HF-induced splitting of the Si–N bond in a water-solvated silicon nitride cluster (SiF$_3$-NHSiH$_3$), 2 additional explicit H₂O, etchant at 1 mol L⁻¹, associative reaction path | PBE0-D3(BJ)/SMD//B3LYP-D4 (remark: this method missed its lab check) | Gibbs free energy of the product complex relative to the separated reactants at 25 °C -53.7 kJ/mol